First-principles data

Crystal; Space group; Case; Functional; Remark; Result
BaNiO2; Cmcm; -; HSE; -; "computed largest gap near E_F 2.787 eV; computed occupied-unoccupied gap 2.787 eV"
Ru2NiAgAl6; C2; Si_{Al} (site 4 of 6), site fraction 1/18; PET-OMat-S (machine-learned potential); -; ΔE_sub 0.99 eV
Zr2PdNiCu2In2; P-4m2; Ag_{Ni}, site fraction 1/4; optPBE-vdW; doubtful: it includes the strain energy of another functional's geometry; ΔE_sub 0.66 eV
FePt5Zn4; P4/mmm; (1 0 1) slab, t_film = 11.1 Å; HSE; -; computed energy gap 0.00 eV
Nb2Pt; P4/nmm; -; HISS; -; volume 17.0 Å^3/atom
ReAgF6; R-3; -; GGA-PBEsol; -; "unit-cell edge length a 5.392 Å; c 15.22 Å"
CsFeMo2O8; P-3; V_{O}[0] (4-fold site), 36-atom supercell; r²SCAN+rVV10; "not the ground state; doubtful: the cell isn't fully relaxed"; "total magnetic moment per cell 13 μ_B; largest local spin magnetic moment μ_spin 3.942 μ_B"
Mn10FeNiCo8; I4/mmm; -; PET-OMat-S (machine-learned potential); -; K_0 162 GPa
In6AlAs4Sb3; Cm; Mg substituting for In (site 3 of 6), 1 in 18; vdW-DF2; doubtful: it includes the strain energy of another functional's geometry; ΔE_sub -0.56 eV
Ba2BiNbO6; R3; Nb_{Ba}[0] (site 1 of 2), 30-atom supercell, elemental reference states; SCAN+rVV10; doubtful: it includes the strain energy of another functional's geometry; defect formation energy 2.08 eV
HfZr3TiN5; I4mm; O_{N} (next to 4 Hf and 2 Zr), site fraction 1/25; SevenNet-0 (machine-learned potential); -; ΔE_sub -1.27 eV
MgZn2O3; C2221; (110) surface, 8.6 Å film; SOGGA; doubtful: it includes the strain energy of another functional's geometry; surface energy per unit area 1.76 J/m²
Sr3AgIn; Cmcm; (0 0 1) slab, t_film = 5.6 Å; r²SCAN+D3(BJ)-ATM; -; workfunction 2.74 eV
Fe5Ni6Ga; C2/m; -; PBEsol+DMFT; -; "largest paramagnetic-state d-shell local moment at long times 2.168 μ_B; maximum equal-time d-shell moment 2.512 μ_B"
LaRuPdSi2; I-4m2; -; GGA-PBEsol; without LO-TO splitting; highest phonon wavenumber at q = 0 (without LO–TO splitting) 361 1/cm
Zr6N6TeS2; P-31m; -; mBEEF; -; harmonic mean of the directional hole effective masses 0.473 m₀
TaAu4; C2/m; Au_{Ta}[0], 30-atom supercell; r²SCAN; -; average DOS within approximately ±0.4 eV of the Fermi level 0.474 states/eV per atom
Ti7VSi8; Pmmm; -; GGA-PBEsol; -; E_form -0.59 eV per atom
ZnGa2Se2S2; Pm; -; rev-vdW-DF2; -; E_form -0.59 eV per atom
BaSn2Te3; C2/c; (1 0 0) slab, t_film = 14.0 Å; HSE; -; "average distance from each atom to its closest neighbor 2.996 Å; z_max − z_min of the slab's atomic positions 12.43 Å; smallest interatomic separation 2.749 Å"
TiNbMo5; Fmm2; Cr_{Mo} (site 4 of 5), 10% Cr substitution; r²SCAN+rVV10; -; average DOS within approximately ±0.4 eV of the Fermi level 0.784 states/eV per atom
TaNb2Si6; C222; -; r²SCAN+SOC; -; E_form -0.51 eV per atom
Y4SeS3Te2; C2; -; LAK; doubtful: it includes the strain energy of another functional's geometry; E_form -2.08 eV per atom
La2Cu3Ge; Fmmm; V_{Cu}[0] (site 2 of 2), 36-atom supercell, elemental reference states; rev-vdW-DF2; doubtful: it includes the strain energy of another functional's geometry; defect formation energy 0.92 eV
Hf2TiN; Immm; (100) surface, 11.3 Å film; r²SCAN; -; "average distance from each atom to its closest neighbor 2.112 Å; z_max − z_min of the slab's atomic positions 9.867 Å; smallest interatomic separation 2.044 Å"
MnFeAs; P-62m; -; r²SCAN; -; computed energy gap 0.00 eV
ZnInNO; Pca21; (1 0 0) slab, t_film = 11.7 Å; SOGGA; -; computed energy gap 0.42 eV
Hf3ZrCN2; R3m; (11-20) slab, t_film = 4.8 Å; DFT-LDA; -; average DOS within approximately ±0.2 eV of the Fermi level 0.622 states/eV per atom
ScCoTiSi2; C2/m; Sc_{Ti}[0], 30-atom supercell, elemental reference states; PET-OMat-S (machine-learned potential); -; defect formation energy -0.15 eV
GaTeSiAs; P3m1; -; r²SCAN+D3(BJ); -; harmonic mean of the directional hole effective masses 0.215 m₀
In2AlAs3; P63mc; -; r²SCAN; -; "unit-cell edge length a 4.203 Å; c 20.80 Å"
HgGeSe; P21/m; (010) surface, 7.9 Å film; HSE; -; ionisation energy 4.79 eV